- tetragonal NiZr2N2 [No. 139]: the RPA on the rivals' mixture (on r2SCAN's orbitals) RPA energy with respect to decomposition products 18 meV per atom
- cubic Ca2OsH6 [No. 225]: the RPA on the rivals' mixture (on r2SCAN's orbitals) RPA energy with respect to decomposition products -194 meV per atom
- trigonal SrLaTe2 [No. 164]: the RPA on the rivals' mixture (on r2SCAN's orbitals) RPA energy with respect to decomposition products 20 meV per atom
- monoclinic Al2Si2O7 [No. 15]: the RPA on the rivals' mixture (on r2SCAN's orbitals) RPA energy with respect to decomposition products 10 meV per atom